First-principles data

- TlScSn2Cl8 [P-1]: r²SCAN+rVV10 field gradient Vzz (Sn) -14.3 ×10²¹ V/m², field gradient's asymmetry (Sn) 0.41
- Na2LiMgH5 [Cmc21]: DFT (r2SCAN) field gradient Vzz (Li) -0.095 ×10²¹ V/m², field gradient's asymmetry (Li) 0.21, quadrupole coupling size (Li) 0.092 MHz, highest NQR line (Li) 0.046 MHz, field gradient Vzz (Mg) -0.68 ×10²¹ V/m², field gradient's asymmetry (Mg) 0.06
- triclinic C7H2BrF4NO [P-1, triclinic]: r²SCAN+rVV10 field gradient Vzz (O) 20.0 ×10²¹ V/m², field gradient's asymmetry (O) 0.61, quadrupole coupling size (O) 12.4 MHz, highest NQR line (O) 3.50 MHz, field gradient Vzz (N) -11.0 ×10²¹ V/m², field gradient's asymmetry (N) 0.54
- LaTe [P63/mmc]: r²SCAN+rVV10 field gradient Vzz (La) -0.41 ×10²¹ V/m², field gradient's asymmetry (La) 0.00, quadrupole coupling size (La) 2.04 MHz, highest NQR line (La) 0.436 MHz, field gradient Vzz (Te) -0.16 ×10²¹ V/m², field gradient's asymmetry (Te) 0.00